Calculated properties

- RhSnF7 [Pnna]: r2SCAN meta-GGA decomposition energy ΔEd (compound minus competing phases) 42 meV per atom
- NbCuF8 [#13]: r2SCAN meta-GGA density 3.85 g/cm3, decomposition energy ΔEd (compound minus competing phases) 25 meV per atom, cohesive energy (E_coh) 4.38 eV atom⁻¹
- Hg2Ag3Sc [#12], (1 1 -2) surface: r2SCAN meta-GGA E_surf 0.78 J/m^2
- silver tantalate [#148]: r2SCAN meta-GGA G 16 GPa, tensile modulus 45 GPa
- CaAg5BeAl5Te12 [C2], (100) surface: r2SCAN meta-GGA (remark: perhaps lowered by a distortion) E_surf 0.38 J/m^2
- W11TaTi8N20 [#6]: r2SCAN meta-GGA bulk modulus B0 360 GPa
- K2HgTe [P4/mmm]: G0W0 with spin-orbit coupling calculated VBM–CBM gap 2.08 eV
- NbZrSe [#129]: r2SCAN meta-GGA magnetic moment per atom 0.00 μB/atom
- olivine-type GaYCaO4, ion: Mn2+, site: Y: r2SCAN+U, scaled to measurement Eem(Mn²⁺) from r²SCAN+U 2.15 eV
- LiCs2PO4 [#36]: r2SCAN meta-GGA calculated VBM–CBM gap 5.38 eV
- magnesium pyrovanadate [#12]: r2SCAN meta-GGA magnetic moment per atom 0.00 μB/atom
- Al25Y2N27 [#22]: r2SCAN meta-GGA magnetic moment per atom 0.00 μB/atom